{"formula": "AgBSe₂", "sg": "C2/m", "xc": "PET-MAD-S 1.6 (machine-learned potential)", "formation energy [eV/atom]": -0.1}
{"formula": "Re₄S₃Se₅", "sg": "P3m1", "xc": "LDA", "formation energy [eV/atom]": -0.2}
{"formula": "TaHf₂S₂Se₄", "sg": "P3m1", "xc": "r2SCAN", "remark": "doubtful: it includes the strain energy of another functional's geometry", "formation energy [eV/atom]": -1.4}
{"formula": "Hf₂Au₃Rh", "sg": "P4mm", "xc": "LDA", "formation energy [eV/atom]": -0.7}